| compound | space group | functional | per-atom electron population of the occupied Ir(5d) states | occupied Ir 5d band center relative to the Fermi level [eV] |
|---|---|---|---|---|
| YScRuIr | F-43m | DFT (r2SCAN) | 8.1 | -2.53 |